Calculations on a Ga atom (bonded to 4 O at 1.80 to 1.87 Å) in amorphous In-Ga-Zn-O (In:Ga:Zn = 4:1:1) (quenched structure 6, no defects) with HSE06 on r2SCAN geometries (remark: such values missed their lab check; a learned potential made the glass) yield a ⁷¹Ga quadrupolar coupling constant C_Q of -17.1 MHz.

Calculations on a Ga atom (neighbours O at 1.82, 1.83 and 1.93 Å; H at 1.57 Å; nearest metal In at 3.13 Å; 1.57 Å from the defect) at an O vacancy holding one H (charge -1; as H on metal; the missing O was bonded to 1 In and 2 Ga; nearest metals Ga at 1.9 Å, Ga at 2.0 Å, In at 2.3 Å, In at 3.0 Å and Zn at 3.5 Å) in amorphous In-Ga-Zn oxide (In:Ga:Zn = 2:1:1) with HSE06 on r2SCAN geometries (remark: such values missed their lab check; a learned potential made the glass; it may ionize in a larger cell; metals trap two of the electrons, and in HSE06 such forms are almost never as stable as charge +1) yield a ⁷¹Ga quadrupolar coupling constant C_Q of 22.0 MHz and an electric field gradient asymmetry parameter of 0.26.

With LAK on r2SCAN geometries, we obtain for a Ga atom (bonded to 5 O; 3.71 Å from the defect) at interstitial H (charge -1; as H on metal; nearest metals In at 1.8 Å, Ga at 1.9 Å, Ga at 2.3 Å, In at 2.6 Å and Ga at 3.7 Å) in amorphous In-Ga-Zn-O (In:Ga:Zn = 3:2:1) (remark: such values missed their lab check; a learned potential made the glass; usually not the lowest form at this charge; includes a lasting rearrangement of the glass) a ⁷¹Ga quadrupolar coupling constant C_Q of 19.1 MHz.

Calculations on a Ga atom (bonded to 4 O; 3.20 Å from the defect) at an O vacancy holding one H (charge -1; as H on metal; the missing O was bonded to 3 Ga; nearest metals Ga at 1.4 Å, Ga at 1.7 Å, Ga at 2.1 Å, Ga at 3.1 Å and Ga at 3.5 Å) in amorphous Ga2O3 with DFT (r2SCAN) (remark: such values missed their lab check; a learned potential made the glass; metals trap two of the electrons) yield a ⁷¹Ga quadrupolar coupling constant C_Q of -19.0 MHz and an electric field gradient asymmetry parameter of 0.66.

Calculations on a Ga atom (bonded to 5 O at 1.86 to 2.01 Å) in amorphous In-Ga-Zn-O (In:Ga:Zn = 3:1:1) (quenched structure 7, no defects) with HSE06 on r2SCAN geometries (remark: such values missed their lab check; a learned potential made the glass) yield a ⁷¹Ga quadrupolar coupling constant C_Q of -10.1 MHz.

With DFT (r2SCAN), we obtain for a Ga atom (bonded to 4 O; 3.98 Å from the defect) at an O vacancy (charge +2; the missing O was bonded to 1 In and 2 Ga; nearest metals Ga at 2.2 Å, Ga at 2.3 Å, In at 2.5 Å, Ga at 2.8 Å and Ga at 3.6 Å) in amorphous In-Ga-O with In:Ga = 1:1 (remark: such values missed their lab check; a learned potential made the glass) a ⁷¹Ga quadrupolar coupling constant C_Q of 8.3 MHz and an electric field gradient asymmetry parameter of 0.77.

Calculations on a Ga atom (bonded to 4 O and 1 H; to 4 O without the defect; 1.80 Å from the defect) at an O vacancy with one H 4.0 Å away (charge +1; as H on metal; the missing O was bonded to 1 In and 2 Zn; the metals nearest to the vacant site are Zn at 1.8 Å, In at 2.2 Å, Zn at 2.3 Å, In at 2.8 Å and Ga at 3.1 Å) in amorphous InGaZnO4 (cooled at 270 K/ps) with LAK on r2SCAN geometries (remark: such values missed their lab check; a learned potential made the glass; includes a lasting rearrangement of the glass) yield a ⁷¹Ga quadrupolar coupling constant C_Q of -21.6 MHz.

Calculations on a Ga atom (bonded to 5 O at 1.82 to 2.07 Å) in amorphous In-Ga-Zn-O (In:Ga:Zn = 1:3:6) (quenched structure 6, no defects) with HSE06 on r2SCAN geometries (remark: such values missed their lab check; a learned potential made the glass) yield a ⁷¹Ga quadrupolar coupling constant C_Q of -23.3 MHz.